scalar-relativistic r2SCAN gives the isolated neutral O–Lu diatomic system (lowest state found, E_int/Vnn, with Vnn the nuclear repulsion energy) (remark: not checked against measurements) a screening function at r = 0.2 Å of 0.220, a screening function at r = 0.25 Å of 0.167, a screening function at r = 0.3 Å of 0.130, a screening function at r = 0.35 Å of 0.102, a screening function at r = 0.4 Å of 0.0796 and a screening function at r = 0.45 Å of 0.0632. DFT (r2SCAN) predicts that an O atom (bonded to 1 Ga and 3 Zn; 2.77 Å from the defect) at an O vacancy holding one H (charge +1; as H on metal; the missing O was bonded to 3 In and 1 Zn; nearest metals Zn at 1.9 Å, In at 2.0 Å, In at 2.4 Å, In at 2.4 Å and Ga at 3.5 Å) in amorphous InGaZnO4 (remark: such values missed their lab check; a learned potential made the glass) has a ¹⁷O quadrupole coupling C_Q (eQV_zz/h) of -3.26 MHz and a ηQ of 0.56. RPBE//rev-vdW-DF2 gives the N(CH3)2* + O* → CH3NCH2* + OH* step on the (0001) surface of Ru (remark: not checked against measurements) an energy change of the surface reaction, each species adsorbed on its own of 0.38 eV. DD-r2SCAN predicts that Si(Zn) in zincite (ZnO) (lowest-energy configuration for each charge state) (remark: not checked against measurements) has a ΔV_rel (q = +2, EF = EV) of 1.0 Å3, a defect relaxation volume in charge state +2 at EF = E_CBM of 6.0 Å3, a strain derivative of the defect formation energy, dE_f/dε, for biaxial tension in the (001) plane, q = +2, EF at the VBM of -35 meV/% and a dE^f/dε under [100] uniaxial tension, charge state +2, EF = EV of -10 meV/%.